PBE with harmonic transition-state theory and trapping predicts that H in vacancy-containing W (c_vac = 12 ppm) subjected to −1 GPa at 500 °C (remark: positive pressure is hydrostatic tension) has a log10 of the permeability in mol m⁻¹ s⁻¹ Pa^(−1/2) of -15.02.